First-principles data

* perovskite CaTiO3 with 1 Mg and 2 Ta both substituting for Ti per 8 formula units, lowest arrangement found, stress-free, space group P1, pseudocubic axes a ≤ b ≤ c: DFT (LDA) (remark: not checked against measurements) unit cell parameter a 3.787 angstrom, cell length b 3.803 angstrom, c-axis lattice constant 3.817 angstrom, V per formula unit 54.94 Å³, average M–X–M angle between connected octahedra 151.2 deg, largest cell-angle deviation Δθ_max from 90° 1.6 deg